Computed values

As<sub>3</sub>KO<sub>12</sub>Sn<sub>2</sub> (R-3c) was studied in DFT (r2SCAN), where its ab-plane hole mass equals 2.6 m₀ and its hole effective mass along c equals 7.6 m₀.

Within DFT (r2SCAN), the Sc-Ir-Zn compound Sc<sub>3</sub>IrZn<sub>8</sub> (R3m) is found to have a scandium 3d density of states at the Fermi energy per eV per scandium atom of 0.84, an iridium 5d density of states at the Fermi energy per eV per iridium atom of 0.23 and a zinc 3d density of states at the Fermi energy per eV per zinc atom of 0.010.

Within r2SCAN+rVV10 shifted to the HSE06 gap, the cesium lead bromide CsPbBr<sub>3</sub> (P4/mbm) is found to have a calculated energy difference ΔE (absorption onset minus band gap) of 0.13 eV, a direct absorption onset at α = 10 μm⁻¹ of 3.32 eV, an optical absorption coefficient for vertical transitions at a wavelength of 589 nm of 0.00 per μm and an ideal solar cell efficiency η (thickness L = 0.5 μm, direct absorption) of 12.0 %.

AgAuO2 (Pmna) was studied in DFT (r2SCAN), where its electron effective mass m<sub>e</sub>* along the a direction equals 0.59 m₀, its electron effective mass along c equals 0.62 m₀ and its electron effective mass along the b axis equals 0.75 m₀.